Q: What does HSEsol give for the (001) surface of Ni2SeTe2 (P-1) (14.9 Å thick)?
A: The vacuum work function is 4.96 eV.

Q: What does HSE06 hybrid DFT give for the (110) surface of MgAgSn (F-43m) (18.2 Å thick)?
A: The vacuum work function is 4.26 eV.

Q: What does DFT (PBEsol) give for a film with its surfaces parallel to the (110) planes of CoGaGe (around 10 Å in thickness, indices relative to the ordered structure's axes, outermost Co exchanged for Mn)?
A: The vacuum work function is 4.40 eV.

Q: What does r2SCAN meta-GGA give for a sheet of BaPbI (remark: doubtful)?
A: The vacuum work function is 4.60 eV.